DFT results

Ta3W4Mo2 [P-3m1, trigonal] was studied in DFT (PBEsol), where its computed band gap Eg equals 0.00 eV.

Within PBEsol+DMFT, a two-dimensional crystal of ruthenium diselenide (RuSe2) [C2/m, monoclinic] (1 layer) is found to have a computed band gap Eg of 0.83 eV. Measurements on bulk RuSe2 (Pa-3) find an optical gap of 1.0 eV (300 K, direct).

Within HSEsol, the (10-11) surface of Mg2PbF6 [P-31m] (10.3 Å film) is found to have a computed band gap Eg of 6.28 eV.

TiCrAs(10-10) surface [P-62m, hexagonal] (11.4 Å film) was studied in DFT (PBEsol), where its computed band gap Eg equals 0.00 eV.

PdAu2Sn4(010) surface [C2/m, monoclinic] (6.3 Å film) was studied in r2SCAN meta-GGA, where its computed band gap Eg equals 0.00 eV.

Within HSE06 hybrid DFT, the (111) surface of Ti2Rh6B [Fm-3m] (13.5 Å film) is found to have a computed band gap Eg of 0.00 eV.

Within HSEsol, a film with its surfaces parallel to the (11-20) planes of SrCu (about 8 Å thick) is found to have a computed band gap Eg of 0.00 eV.

Within optPBE-vdW, the (10-10) surface of MgYPd4Sn2 [R-3m] (4.0 Å film) is found to have a computed band gap Eg of 0.00 eV.

Ir5Pt(010) surface [Cmmm, orthorhombic] (11.6 Å film) was studied in vdW-DF-cx, where its computed band gap Eg equals 0.00 eV.

La2Ni2Sn [P4/mbm, tetragonal] was studied in DFT (PBEsol), where its computed band gap Eg equals 0.00 eV.

CaZnSn(10-10) surface [P63mc, hexagonal] (12.0 Å film) was studied in HSE06 hybrid DFT, where its computed band gap Eg equals 0.00 eV.

Within HSE06 hybrid DFT, NbFe2In(110) surface [Fm-3m, cubic] (8.6 Å film) is found to have a computed band gap Eg of 0.00 eV.

Within r2SCAN meta-GGA, a (0001) film of Mg3YCu3 (about 9 Å thick (on the ordered crystal's own axes), with Cd for the outermost Mg) is found to have a computed band gap Eg of 0.00 eV.

Within HSE06+D3(BJ), HfTiS2Se2 [P2/m] is found to have a computed band gap Eg of 0.31 eV.

Li2CuTaTe4 [P-42m, tetragonal] was studied in HSE06 hybrid DFT, where its computed band gap Eg equals 2.11 eV.

Within HSE06 hybrid DFT, Hf4FeSi [P4/mcc] is found to have a computed band gap Eg of 0.00 eV.

AgCuSb(100) surface [I4/mmm, tetragonal] (8.3 Å film) was studied in DFT (PBEsol), where its computed band gap Eg equals 0.00 eV.

ScAg2InO4(11-20) surface [P-3m1, trigonal] (8.1 Å film) was studied in DFT (PBEsol), where its computed band gap Eg equals 0.82 eV.

Zr4IrPt [P4/mcc] was studied in r2SCAN meta-GGA, where its computed band gap Eg equals 0.00 eV.

Cs2AgCl7(010) surface [I4/mmm, tetragonal] (3.8 Å film) was studied in HISS, where its computed band gap Eg equals 2.11 eV.

Within HSE06 hybrid DFT, Ti5N [C2/c] is found to have a computed band gap Eg of 0.00 eV.

BiSbGeO5 [Cm, monoclinic] was studied in HSE06 hybrid DFT, where its computed band gap Eg equals 3.47 eV.

Within HSE06 hybrid DFT, Ag9Cu(101) surface [P4/mmm, tetragonal] (11.3 Å film) is found to have a computed band gap Eg of 0.00 eV.

Within HSE06 hybrid DFT, the (010) surface of MnCoAlB2 [Amm2] (5.8 Å film) is found to have a computed band gap Eg of 0.00 eV.